Simulation summary

According to optB88-vdW//rev-vdW-DF2, the loss of one CH$_3$CH(CH$_2$)CH$_3$ ligand from Al(CH$_3$CH(CH$_2$)CH$_3$)3Cl* to form Al(CH$_3$CH(CH$_2$)CH$_3$)2Cl* + CH$_3$CH(CH$_2$)CH$_3$* on the Al-terminated Ni$_2$Al$_3$(10$\bar{1}$1) facet (remark: this method puts whole depositions too far uphill) has an energy change of the surface reaction, each species adsorbed on its own of -0.84 eV.